{"compound": "Pt", "space_group": "Fm-3m", "system": "Ir on Pt's site at the top of the slip by 1/6[11-2] on (111)", "method": "r²SCAN", "iridium Bader net charge at the nearest site to the fault plane [e]": 0.17, "distance between iridium and its closest atom, for Ir on the site nearest the fault plane [Å]": 2.76, "Bader charge of Ir far from the fault [e]": 0.19, "shortest interatomic distance to Ir at a site far from the fault [Å]": 2.762, "relaxation volume far from the fault [Å³]": -1.1}
{"compound": "cubic HfC", "space_group": "Fm-3m", "system": "Y-for-Hf substitution", "method": "PBEsol on r2SCAN geometries", "remark": "not checked against measurements", "dissolution energy of Y with elemental bulk Y and Hf as reference states [eV]": 2.14}
{"compound": "clean Ge(100)-p(2×2) surface with asymmetric dimers", "system": "C atom (bonded to H, 2 C and Mg; C-C 1.37 to 1.45 Å, C-Mg 2.52 Å; one of 2 alike) of intact adsorbed MgCp2, surface coverage 0.78 nm⁻²", "method": "r2SCAN ΔSCF on r2SCAN+rVV10 geometries", "remark": "not checked against measurements; partly dissociated, with a bond stretched by over 18%", "ground-state (initial-state) contribution to the C 1s CLS relative to C bonded to H, 2 C and Mg in gas-phase MgCp2 [eV]": 1.10}
{"compound": "gas-phase dissociation LaH(tBu)2⁻ (rearranged) → La(tBu)2 + H⁻", "method": "ωB97M-V//ωB97X-D3(BJ)", "remark": "not checked against measurements", "D(0 K) [eV]": 2.71}
{"compound": "porous methylated silica glass (SiCOH) containing two CH3 groups per three Si (modeled by Si27C18O45H54)", "system": "reaction Si-O + CH3OH → Si-OCH3 + H-O of one molecule with one Si-O bond, one typical bond, r = 1.62 Å, θ(Si–O–Si) = 139°, nearest neighbors of attacked Si: 3 O and 1 C, of leaving O: 2 Si", "method": "r2SCAN on r2SCAN+rVV10 geometries", "remark": "not checked against measurements; the glass is a bond-switching model", "energy of the pre-reaction complex relative to the gas-phase molecule and the bare glass [eV]": -0.20}
{"compound": "amorphous Ga-Zn mixed oxide with a molar Ga-to-Zn ratio of 1:5", "system": "O atom (neighbours Ga at 1.84 Å (which has 4 O), Zn at 1.91 Å (3 O), Zn at 1.99 Å (4 O); 3.03 Å from the defect) at an O vacancy (charge +2; the missing O was bonded to 1 Ga and 3 Zn; nearest metals Zn at 2.3 Å, Zn at 2.4 Å, Zn at 2.5 Å, Ga at 3.1 Å and Zn at 3.4 Å), 1 eV smearing, energy calibration from the experimental ZnO peak position", "method": "r2SCAN with a full core hole", "remark": "such values missed their lab check; a learned potential made the glass; includes a lasting rearrangement of the glass", "leading-edge position of the O K-edge XAS at σ_abs = 0.25 Mb [eV]": 532.12, "O K-edge absorption centroid position in the 528–548 eV window [eV]": 538.51, "O K-edge XANES peak energy (peak 1 of 2) [eV]": 536.1, "O K-edge NEXAFS peak energy (2nd peak out of 2) [eV]": 543.3}
{"compound": "magnesium- and vanadium-codoped wurtzite AlN, with 25% and 12.5% of cation sites occupied, respectively", "system": "zero stress, single Al30Mg12V6N48 SQS, lowest-energy unconstrained switching path found, 48 f.u. reversed", "method": "PBEsol", "remark": "not checked against measurements", "polarisation switching barrier [meV per formula unit]": 65.2}
{"compound": "Ga at the Mo/TiN coincidence phase boundary, (110) plane of Mo against the N-terminated (111) plane of TiN", "system": "one solute per 0.98 nm² of interface, lattice-matched at 14:13 surface cells with a 0.8° twist, mismatch strain of 0.2% and -2.7% taken up by TiN", "method": "r²SCAN", "remark": "not checked against measurements; an idealized interface, with no sites tried inside the TiN", "minimum segregation energy over all sites, relative to a substitutional site in bulk Mo (negative if bound) [eV]": -0.27}